Within LDA, In2Al4P5As in P3m1 is found to have a volume of 22.0 Å³ per atom.
SnCd2Te3 in Ama2 was studied in r2SCAN, where its bulk modulus equals 48 GPa.
MoAlSb in I4mm was studied in r2SCAN, where its density of states within about 0.2 eV of the Fermi level equals 0.090 states/eV per atom.
Within PBEsol, LiPr2Se3H in Immm (remark: doubtful) is found to have a density of states within about 0.2 eV of the Fermi level of 2.395 states/eV per atom.